{"compound": "amorphous In-Ga mixed oxide with a molar In-to-Ga ratio of 2:1", "system": "Ga atom (with a share of the trapped electrons; neighbours O at 1.83, 1.86 and 1.91 Å; nearest metal In at 2.64 Å; 3.37 Å from the defect) at interstitial H (charge -1; as a hydroxyl; nearest metals In at 2.6 Å, In at 2.8 Å, In at 2.8 Å, In at 2.8 Å and Ga at 2.8 Å)", "method": "r²SCAN", "remark": "such values missed their lab check; a learned potential made the glass; metals trap two of the electrons, and in HSE06 such forms are almost never as stable as charge +1; includes a lasting rearrangement of the glass; the sign means little, as η is near 1", "C_Q(⁷¹Ga) [MHz]": 15.9, "quadrupole asymmetry parameter η": 0.93}
{"compound": "SiO2(101) (α-cristobalite, 4.9 single silanols/nm²)", "system": "reaction O-SiH(NMe2)2* + OH → O-SiH(NMe2)(OH)* + NMe2 (ligand's substitution by a radical; following O-H* + SiH(NMe2)3 → O-SiH(NMe2)2* + HNMe2; the grafted Si is bonded to one O of the surface), 1.63 nm² cell", "method": "r2SCAN+rVV10", "saddle-point distance R(Si···O) of the bond formed in the reaction [Å]": 1.69, "TS bond length of the scissile Si-N bond [Å]": 2.41}
{"compound": "4H-SiC:Ti (P63mc, [Ti] = 1.3×10²¹ cm⁻³, 2.78% of C sites)", "system": "periodic array of neutral dopants, site beside 4 Si (quasi-cubic), at the undoped r2SCAN lattice, site symmetry m, no spin-orbit coupling", "method": "TASK on r2SCAN geometries", "remark": "not checked against measurements", "computed mean energy of the third-lowest impurity band in the gap (above the valence band edge) [eV]": 2.05, "computed bottom of the third-lowest impurity band in the gap (above the valence band edge) [eV]": 1.84, "computed top of the third-lowest impurity band in the gap (above the valence band edge) [eV]": 2.16, "filling of the third-lowest impurity band in the gap [%]": 100, "share on Ti of the third-lowest impurity band in the gap [%]": 48, "share on Ti's neighbors of the third-lowest impurity band in the gap [%]": 23}
{"compound": "GaN", "system": "Zn_{Ga}–Cd_{Ga}, net spin 2 μB at charge 0 and 1 μB at charge -1", "method": "HISS", "remark": "such barriers missed their lab check, and real ones can be far lower", "Marcus hole-capture barrier, q = -1 [eV]": 0.00}
{"compound": "diamond cubic Si", "space_group": "Fd-3m", "system": "C on Si's site next to Te on Si's site, net spin 1 μB at charge +1 and 0 μB at charge 0", "method": "HSE06", "remark": "such values missed their lab check", "E_rel (q = +1, from the q = 0 geometry) [eV]": 0.12, "Huang–Rhys factor S for relaxation in charge state +1 from the geometry of charge state 0": 3.4, "effective mode energy in charge state +1, one-dimensional +1/0 configuration coordinate [meV]": 34, "E_rel (q = 0, from the q = +1 geometry) [eV]": 0.12, "Huang–Rhys factor S for relaxation in charge state 0 from the geometry of charge state +1": 3.3, "effective mode energy in charge state 0, one-dimensional +1/0 configuration coordinate [meV]": 36}
{"compound": "hafnon (HfO4Si)", "system": "N_{O}–La_{Hf}, in its lowest form at each charge", "method": "HSE06", "remark": "the pair may not be bound; the supercell may bias an open shell's anisotropy; not checked against measurements", "ε(-1/-2) − E_VBM at ΔV/V = -1.5% (hydrostatic) [eV]": 3.105, "ε(-1/-2) − E_VBM at ΔV/V = +1.5% (hydrostatic) [eV]": 3.031, "defect level E(-1/-2) − Ev, (001) biaxial strain of -2% [eV]": 3.061, "defect level E(-1/-2) − Ev, (001) biaxial strain of +2% [eV]": 3.056, "defect level E(-1/-2) − Ev in the most stable orientation, uniaxially stressed along [100] to -1% strain [eV]": 3.078, "defect level E(-1/-2) − Ev in the most stable orientation, uniaxially stressed along [100] to +1% strain [eV]": 3.079}
{"compound": "reaction Ru(CH2CHCH2)2(cod)* → Ru(CH2CHCH2)(CH2CHCH)(cod)* + H* on Ru(0001) precovered with 7.5 O per nm²", "system": "1.59 nm² cell, cod: 1,5-cyclooctadiene", "method": "RPBE//rev-vdW-DF2", "remark": "any barrier to entering the layer is left out", "ETS relative to the gas-phase reactant [eV]": 1.08}
{"compound": "interstitial O near the Al2O3/GaN(0001) interface", "system": "0.0 Å into the GaN from interface 2, the N face, (000-1), of GaN against Al2O3, bonded to 3 Ga at charge +2, bonded to 3 Al at charge -2", "method": "HSE06", "remark": "one site in one model; the defect moves or rebonds away from this site; its depth differs with its charge; this method missed its lab check", "isotropic 14N hyperfine parameter at the most spin-polarized atom in charge state +1 [MHz]": 19.1}
{"compound": "MgO", "system": "Li_{Mg}–Ga_{Mg}, charge +1, spin 1/2, about Cs symmetry, nucleus: Li with 6 O at 1.96 to 2.31 Å, part of the defect, 2.31 Å from the atom with the most spin", "method": "PBEsol on HSE06 geometries", "remark": "HSE06, which gave the structure, may spread the hole too far", "isotropic hyperfine constant a(⁷Li) [MHz]": -2.07, "⁷Li dipolar hyperfine coupling T (A∥ = a_iso + 2T) [MHz]": 0.88, "⁷Li quadrupolar coupling constant CQ [MHz]": -0.02, "N↑ − N↓ in the atom's Voronoi cell [electrons]": 0.001}
{"compound": "unsupported 8-cation-layer (011) slab cleaved from ferroelectric o-Hf0.5Zr0.5O2 (Pca21)", "system": "polar axis c, Hf and Zr in alternate planes, with 3 H2O taken up on each face and 1 × (H⁺ taken off on the positive face and H⁺ added on the negative face) per 37 Å² cell", "method": "r2SCAN+rVV10", "remark": "not checked against measurements", "expansion (+) or contraction (−) of the 1–2 cation layer spacing relative to bulk (numbering starts at the face the polarization points toward) [%]": -8.7, "expansion (+) or contraction (−) of the 2–3 cation layer spacing relative to bulk (numbering starts at the face the polarization points toward) [%]": 2.1, "expansion (+) or contraction (−) of the 3–4 cation layer spacing relative to bulk (numbering starts at the face the polarization points toward) [%]": -1.5, "expansion (+) or contraction (−) of the 4–5 cation layer spacing relative to bulk (numbering starts at the face the polarization points toward) [%]": 0.6, "expansion (+) or contraction (−) of the 5–6 cation layer spacing relative to bulk (numbering starts at the face the polarization points toward) [%]": -0.4, "expansion (+) or contraction (−) of the 6–7 cation layer spacing relative to bulk (numbering starts at the face the polarization points toward) [%]": 1.1}
{"compound": "amorphous mixed oxide of indium, gallium and zinc in the atomic proportions 1:4:1", "system": "O atom (bonded to 3 Ga; 3.75 Å from the defect) at an O vacancy holding two H (charge +2; as one H on metal and a hydroxyl; the missing O was bonded to 2 Ga and 1 Zn; nearest metals Ga at 1.9 Å, Ga at 2.2 Å, Zn at 2.6 Å, Ga at 3.0 Å and Ga at 3.6 Å)", "method": "r²SCAN", "remark": "not checked against measurements; a learned potential made the glass; without the cell's charged background, about 0.2 eV higher per unit of positive charge; with the core hole its sign may differ", "O 1s BE shift (initial state only) vs. mean O BE of the defect-free film [eV]": 0.64, "initial-state ΔBE(O 1s) vs. the same atom without the defect [eV]": 0.10}
{"compound": "baddeleyite-type HfO2", "system": "Y_{Hf}–C_{O}, charge 0, spin 1/2, on the O site with 3 Hf at a mean 2.08 Å, about C1 symmetry, nucleus: O with 3 Hf at 2.06 to 2.09 Å, 2.76 Å from the atom with the most spin", "method": "r2SCAN on HSE06 geometries", "remark": "in a test radical the isotropic part was over 25% off the all-electron value", "isotropic hyperfine parameter a for ¹⁷O [MHz]": -14.4, "¹⁷O dipolar hyperfine coupling T (A∥ = a_iso + 2T) [MHz]": -4.89}
{"compound": "amorphous InGaZnO4 with 6.9 OH per nm²", "system": "band of the O-H stretch of weakly hydrogen-bonded OH bonded to Ga (one mode per cell) at the reacting site before the step O-H* + Si2Cl6 → O-Si(SiCl3)Cl2* + HCl (SiCl3 = trichlorosilyl), 1.2 nm² cell", "method": "GGA-PBEsol", "remark": "not checked against measurements; one small patch, and a learned potential made the glass; rough, from few k-points", "IIR per cell (in-plane, x + y) [km/mol]": 410}
{"compound": "Cu", "space_group": "Fm-3m", "system": "ordered substitutional alloy with Hf occupying 1/16 of the Cu sites, neutral Cu15Hf cell of symmetry Im-3m, in tension along [110], other stresses relaxed", "method": "r²SCAN", "σ_true (tension, ε = 6%) [GPa]": 3.75, "σ_true (tension, ε = 6.8%) [GPa]": 3.69, "σ_true (tension, ε = 7.5%) [GPa]": 3.56}
{"compound": "amorphous hydrogenated silicon carbide (a-SiC:H) containing 42 at.% hydrogen (Si40C44H60 model)", "system": "reaction Si-CH3 + H2S → Si-SH + CH4 of one molecule with one Si-CH3 bond, at one 1.88 Å bond picked as typical, with the attacked Si bonded to 4 C, and the leaving C to 3 H and 1 Si at angles of 106°, 108° and 120° to the bond", "method": "PBE0-D3(BJ) on r2SCAN+rVV10 geometries", "remark": "the glass is a bond-switching model", "computed zone-centre energy gap of the cell prior to the molecule's arrival [eV]": 4.47, "computed zone-center band gap of the supercell with the intact molecule next to the reaction site [eV]": 4.46, "computed electronic gap of the cell at k = 0 in the transition state (TS) [eV]": 3.19, "computed zone-center band gap of the reacted supercell [eV]": 4.44}
{"compound": "CdTe", "system": "H_{i}–Vac_{Cd}, charge -1, C3v symmetry", "method": "HSE06 at r2SCAN's lattice", "d(H–Te) at the defect (64-atom host supercell, 1 k-point) [Å]": 1.664}
{"compound": "NH2/NH-terminated β-Si3N4(0001) (6.0 NH2/nm², 6.0 NH/nm²)", "system": "etch step (*N)SiF3 + H(g) → *N• + SiHF3(g) (H• breaking the last Si-N back bond, from the Si side; once the site has reacted with 2 HF), 1.50 nm² cell", "method": "r2SCAN+rVV10", "remark": "the saddle covers only a later part of the step", "Si-H distance at the transition state (a bond that the reaction forms) [Å]": 1.48, "scissile Si–N bond length in the transition structure [Å]": 2.33}
{"compound": "3C-SiC", "space_group": "F-43m", "system": "Cu on Si's site, net spin 2 μB at charge +1 and 3 μB at charge 0", "method": "HSE06", "remark": "the spin is unsure; such values missed their lab check", "E_rel (q = +1, from the q = 0 geometry) [eV]": 0.19, "Huang–Rhys factor S for relaxation in charge state +1 from the geometry of charge state 0": 2.8, "effective mode energy in charge state +1, one-dimensional +1/0 configuration coordinate [meV]": 51, "E_rel (q = 0, from the q = +1 geometry) [eV]": 0.20, "Huang–Rhys factor S for relaxation in charge state 0 from the geometry of charge state +1": 2.9, "effective mode energy in charge state 0, one-dimensional +1/0 configuration coordinate [meV]": 54}
{"compound": "AlN", "system": "Ca_{Al}–Ca_{Al}, charge -1, spin 1/2, about Cs symmetry, nucleus: Ca with 4 N at 2.18 to 2.24 Å, part of the defect, 2.21 Å from the atom with the most spin", "method": "r2SCAN on HSE06 geometries", "remark": "the isotropic part lacks core polarization", "isotropic ⁴³Ca hyperfine coupling a [MHz]": -5.79, "anisotropic ⁴³Ca hyperfine constant b (A∥ = a + 2b) [MHz]": -6.66}
{"compound": "RuF5 adsorbed on Ru/Si-terminated CsCl-type RuSi(110) precovered with 3.1 N(CH3)2 per nm²", "system": "0.97 nm² cell", "method": "optB88-vdW//rev-vdW-DF2", "remark": "the same calculation in rev-vdW-DF2 missed its lab check on clean surfaces; an adsorbed state may be short-lived", "ΔE_ads (negative for stable adsorption) [eV]": -4.76}
{"compound": "the gas-phase protolysis SiBr3OH + H2O → SiBr2(OH)2 + HBr", "method": "ωB97M-V//ωB97X-D3(BJ)", "κ_Eckart (highest TS, 100 °C)": 1, "κ_Eckart (highest TS, 200 °C)": 1, "κ_Eckart (highest TS, 300 °C)": 1, "κ_Eckart (highest TS, 400 °C)": 1}
{"compound": "bond-breaking step CH3CH2I* → C2H5* + iodine adatom on rhodium (111) with a preadsorbed CO density of 9.9 nm⁻²", "system": "1.01 nm² cell", "method": "RPBE//rev-vdW-DF2", "activation barrier for the back reaction starting from separately adsorbed products [eV]": 0.78, "difference in gas-referenced transition-state energy between the covered and clean surfaces (covered − clean) [eV]": 1.88}
{"compound": "adlayer of Me-amd on Al/Cu-terminated η2-CuAl(001) (axes b < c < a)", "system": "1.23 nm² cell, Me-amd: N,N'-dimethylacetamidinate", "method": "RPBE//rev-vdW-DF2", "remark": "not checked against measurements", "mean formation energy per adsorbate at 0.8 per nm², referenced to CH4(g), NH3(g) and H2(g) [eV]": 3.91, "mean formation energy per adsorbate at 1.6 per nm², referenced to CH4(g), NH3(g) and H2(g) [eV]": 4.14, "mean formation energy per adsorbate at 2.4 per nm², referenced to CH4(g), NH3(g) and H2(g) [eV]": 4.31, "mean formation energy per adsorbate at 3.2 per nm², referenced to CH4(g), NH3(g) and H2(g) [eV]": 4.68, "mean formation energy per adsorbate at 4.1 per nm², referenced to CH4(g), NH3(g) and H2(g) [eV]": 5.45}
{"compound": "amorphous Ga-Zn mixed oxide with a molar Ga-to-Zn ratio of 1:1", "system": "O atom (bonded to 2 Ga and 1 Zn; 3.32 Å from the defect) at an O vacancy holding two H (charge 0; as two H on metals; the missing O was bonded to 1 Ga and 2 Zn; nearest metals Ga at 1.8 Å, Zn at 2.0 Å, Zn at 2.1 Å, Zn at 2.8 Å and Zn at 3.7 Å)", "method": "HSE06 on r2SCAN geometries", "remark": "such values missed their lab check; a learned potential made the glass", "nuclear quadrupole coupling constant C_Q of ¹⁷O [MHz]": -4.62}